Simulation summary

InGaZnO₄ in a low-density amorphous state at 5.53 g/cm³, Zn atom (with a share of the trapped electrons; neighbours O at 1.94, 1.99 and 1.99 Å; nearest metal Ga at 2.55 Å; 1.75 Å from the defect) at an O vacancy (charge 0; the missing O was bonded to 1 In, 1 Ga and 2 Zn; nearest metals Ga at 1.6 Å, Zn at 1.8 Å, In at 2.2 Å, Zn at 2.6 Å and Ga at 3.5 Å) by HSE06 ΔSCF on r2SCAN geometries (remark: not checked against measurements; a learned potential made the glass) => zinc 2p core-level binding energy minus its mean value in the film without defects -0.21 eV